Computed values

Q: What does r2SCAN+rVV10 give for a Cl atom (in ClSi; bonded to Si) of reacted SiCl2 (split into ClSi (on W) and Cl (on W)) on bare W(110) (coverage 0.88 per nm²) (remark: other products may be lower)?
A: The bond length Cl-Si is 2.05 Å and the height above the adsorbate-free surface's top heavy atom is 3.8 Å.